r²SCAN with HSE06 band edges run on ZrSi2 on AlGaN2(000-1) (remark: this method failed its lab check) finished: n-type Schottky barrier height = 1.60 eV, p-type Schottky barrier height = 2.58 eV
r²SCAN with HSE06 band edges run on Lu on top of InAlP2 (001) (remark: this method failed a lab check: a barrier's change between two contacts on one III–V crystal; this method failed a lab check: a barrier's change between two nitrides or other such compounds on Si or Ge) finished: n-type Schottky barrier height = 0.80 eV, p-type Schottky barrier height = 1.43 eV
r²SCAN+rVV10 with HSE06 band edges run on SrHg (100)/monoclinic HfO2 (111) (remark: this method failed a lab check: a barrier's change between two metals on one substrate) finished: n-type Schottky barrier height = 0.76 eV, p-type Schottky barrier height = 4.90 eV
HSE06 run on interstitial F at the Ti3SiC2(0001)/4H-SiC(0001) interface, 3.05×10¹⁴/cm² (remark: the cell has a built-in field; a lone dopant may differ; an idealized interface; the same calculation in r2SCAN failed its lab check on Si and Ge) finished: electron Schottky barrier height = 0.67 eV, hole Schottky barrier height = 2.46 eV
r²SCAN+rVV10 with HSE06 band edges run on Fe4N (100)/CuBSe2 (101) (remark: this method failed a lab check: a barrier's change between two metals on one substrate) finished: n-type Schottky barrier height = 1.54 eV, p-type Schottky barrier height = 0.81 eV
r²SCAN with hybrid band edges run on 3C-SiC channel with an a-Zr0.9Al0.1O1.95 dielectric (remark: a learned potential made the glass; this method failed its lab check) finished: conduction band step from 3C-SiC to Zr0.9Al0.1O1.95 = 2.302 eV, valence band step from Zr0.9Al0.1O1.95 to 3C-SiC = 1.122 eV
r²SCAN+rVV10 with HSE06 band edges run on I4/mcm CuAl2(110) on Fm-3m RbH(100) (remark: this method failed a lab check: a barrier's change between two metals on one substrate) finished: n-type Schottky barrier height = 0.70 eV, p-type Schottky barrier height = 3.20 eV
r²SCAN+rVV10 with HSE06 band edges run on Nb (110) deposited on corundum-type Al2O3 (11−20) finished: n-type Schottky barrier height = 3.01 eV
r²SCAN+rVV10 with HSE06 band edges run on Pd (001) deposited on α-silicon nitride-type Si3N4 (0001) finished: n-type Schottky barrier height = 4.23 eV
r²SCAN run on H as an interstitial at the interface of Pd(001) on GaAs(001), 1.56×10¹⁴ per cm² (remark: an idealized interface; this method failed its lab check on Si and Ge) finished: electron Schottky barrier height = 0.55 eV, hole Schottky barrier height = 0.41 eV
r²SCAN+rVV10 with HSE06 band edges run on YCo5 (0001)/MgTiO3 (0001) (remark: this method failed a lab check: a barrier's change between two metals on one substrate) finished: n-type Schottky barrier height = 1.08 eV, p-type Schottky barrier height = 4.19 eV
r²SCAN with HSE06 band edges run on InBi on 3C-SiC(001) (remark: this method failed its lab check) finished: n-type Schottky barrier height = 0.71 eV, p-type Schottky barrier height = 1.51 eV